Simulation summary

We ran r2SCAN on the Nb-Be compound Nb2Be17 (space group R-3m, no. 166) and found that its E_form is -0.21 eV/atom. We ran r²SCAN+rVV10 on B2 Bi1 Se4 (space group P4/nnc, no. 126) and found that its B0 is 37 GPa. We ran vdW-DF3-opt2 on beta-tin monoselenide and found that its area-normalized exfoliation energy is 32.0 meV/Å^2. When Cu2MgSiTe4 (space group I-4) is calculated with r²SCAN+rVV10, the net spin moment is 0.00 Bohr magnetons per atom. When Si3C3H4 (space group Imm2) is calculated with r2SCAN, the theoretical energy band gap is 2.88 eV. When MgZnO2 (magnesium zinc oxide) (space group I4_1/amd, no. 141) is calculated with r2SCAN, the E_form is -2.26 eV/atom. We ran r²SCAN+rVV10 on Co3 In6 Ni6 Rb2 Sn5 (space group R-3m, no. 166) (remark: the magnetic order is undecided) and found that its site magnetic moment (max.) is 1.62 μB, its magnetisation μ0M is 0.13 T, its spin polarization ratio at the Fermi energy (absolute value) is 10 % and its magnetic energy difference ΔE = E_other − EFM (lowest-energy other order) is 0.0 meV per magnetic atom. When NaLi2Sb (sodium lithium antimonide) (space group Fm-3m, no. 225) is calculated with HSE06, the theoretical Eg (direct) is 2.40 eV and the theoretical band gap with SOC is 1.01 eV.